DFT results

Within HSE06 hybrid DFT, Be1 Cd1 Mg2 Te4 (space group P-42m, no. 111) (remark: doubtful: it includes the strain energy of another functional's geometry) is found to have an energy of mixing from BeCd3Te4 and BeMg3Te4 in the P-43m structure of -0.403 meV/atom.
Within HSE06 hybrid DFT, Be1 Cd2 Mg1 Te4 (space group P-42m, no. 111) (remark: doubtful: it includes the strain energy of another functional's geometry) is found to have an energy of mixing from BeCd3Te4 and BeMg3Te4 in the P-43m structure of -0.342 meV/atom.